Computed values

Ti4Fe (space group I4/m) by r2SCAN -> density of states within about 0.2 eV of the Fermi level 1.212 states/eV per atom
beryllium boride Be4B (space group P4/nmm), neutral missing boron atom, 40-site supercell, μ_B at the B-rich limit by LDA -> formation energy 2.29 eV